{"compound": "KPdSe", "space_group": "P2_1/c", "method": "r²SCAN", "shear modulus [GPa]": 8, "Young's modulus [GPa]": 23}
{"compound": "Ni3SiTe5", "space_group": "P31m", "method": "LDA", "shear modulus [GPa]": 23, "Young's modulus [GPa]": 61}
{"compound": "AgNiO2", "space_group": "C2/m", "method": "r²SCAN", "shear modulus [GPa]": 41, "Young's modulus [GPa]": 114}
{"compound": "Lu2BiSc(BO3)4", "space_group": "P1", "method": "r²SCAN", "shear modulus [GPa]": 46, "Young's modulus [GPa]": 120}
{"compound": "Pb2Mo3O8", "space_group": "R3m", "method": "r²SCAN", "shear modulus [GPa]": 35, "Young's modulus [GPa]": 83}
{"compound": "P2S7", "space_group": "P-1", "method": "r²SCAN+D4", "shear modulus [GPa]": 8, "Young's modulus [GPa]": 20}
{"compound": "MgZnGa4Te8", "space_group": "P-4", "method": "r²SCAN", "shear modulus [GPa]": 19, "Young's modulus [GPa]": 48}
{"compound": "AgCuU2V2O12", "space_group": "P2_1/c", "method": "r²SCAN", "shear modulus [GPa]": 15, "Young's modulus [GPa]": 39}
{"compound": "Be2SiS2Cl4", "space_group": "Ibam", "method": "r²SCAN", "shear modulus [GPa]": 5, "Young's modulus [GPa]": 14}
{"compound": "Ta8AsS", "space_group": "P4mm", "method": "r²SCAN", "shear modulus [GPa]": 68, "Young's modulus [GPa]": 172}
{"compound": "SrFeO4", "space_group": "P2_1/c", "method": "r²SCAN", "shear modulus [GPa]": 28, "Young's modulus [GPa]": 72}
{"compound": "RbCr3O5", "space_group": "P2_1/m", "method": "r²SCAN", "shear modulus [GPa]": 68, "Young's modulus [GPa]": 171}
{"compound": "ScB3C3", "space_group": "R-3c", "method": "r²SCAN", "shear modulus [GPa]": 113, "Young's modulus [GPa]": 278}
{"compound": "Rb4NaIn2TaSe8", "space_group": "P4_2/nmc", "method": "r²SCAN+rVV10", "shear modulus [GPa]": 12, "Young's modulus [GPa]": 31}
{"compound": "K2HfTe3", "space_group": "C2/m", "method": "r²SCAN+rVV10", "shear modulus [GPa]": 18, "Young's modulus [GPa]": 44}
{"compound": "V5O12", "space_group": "P-1", "method": "r²SCAN+U", "shear modulus [GPa]": 25, "Young's modulus [GPa]": 63}
{"compound": "AlTiTe3Cl", "space_group": "P-3m1", "method": "r²SCAN+D4", "shear modulus [GPa]": 12, "Young's modulus [GPa]": 31}
{"compound": "Rb3HTe", "space_group": "Pm-3m", "method": "r²SCAN+rVV10", "shear modulus [GPa]": 12, "Young's modulus [GPa]": 28}
{"compound": "Cs36TlBr39", "space_group": "Pmm2", "method": "r²SCAN+rVV10", "shear modulus [GPa]": 8, "Young's modulus [GPa]": 20}
{"compound": "SnSbF7", "space_group": "P-1", "method": "r²SCAN", "shear modulus [GPa]": 11, "Young's modulus [GPa]": 28}
{"compound": "ZrN", "space_group": "P6_3/mmc", "method": "GGA-PBEsol", "shear modulus [GPa]": 175, "Young's modulus [GPa]": 431, "measured": "ZrN (cubic rocksalt, Fm-3m): shear modulus 157 GPa; ZrN (fcc, Fm-3m): Young's modulus 510 GPa"}
{"compound": "Nd2HfBO2N3", "space_group": "Pnma", "method": "r²SCAN", "shear modulus [GPa]": 74, "Young's modulus [GPa]": 193}
{"compound": "BaTa8Se5", "space_group": "Cmmm", "method": "r²SCAN", "shear modulus [GPa]": 30, "Young's modulus [GPa]": 77}
{"compound": "MnCo4Ga3", "space_group": "Pmmm", "method": "r²SCAN", "shear modulus [GPa]": 94, "Young's modulus [GPa]": 239}
{"compound": "CeGeAsO6", "space_group": "P312", "method": "r²SCAN", "shear modulus [GPa]": 73, "Young's modulus [GPa]": 192}
{"compound": "PtAu2", "space_group": "P-3m1", "method": "r²SCAN+rVV10", "shear modulus [GPa]": 41, "Young's modulus [GPa]": 115}
{"compound": "KNi10Si5", "space_group": "P4/m", "method": "r²SCAN", "shear modulus [GPa]": 49, "Young's modulus [GPa]": 117}
{"compound": "Rb2SnTe4", "space_group": "P-1", "method": "r²SCAN+rVV10", "shear modulus [GPa]": 5, "Young's modulus [GPa]": 12}
{"compound": "Y6Ta5C11", "space_group": "R-3m", "method": "r²SCAN", "shear modulus [GPa]": 152, "Young's modulus [GPa]": 366}
{"compound": "SrCdFeGaO5", "space_group": "P212121", "method": "r²SCAN+U", "shear modulus [GPa]": 57, "Young's modulus [GPa]": 150}
{"compound": "Ba5Ru2O9I2", "space_group": "R-3m", "method": "r²SCAN+rVV10", "shear modulus [GPa]": 28, "Young's modulus [GPa]": 69}
{"compound": "Sc7Ga(AsO4)8", "space_group": "C2/m", "method": "r²SCAN", "shear modulus [GPa]": 53, "Young's modulus [GPa]": 133}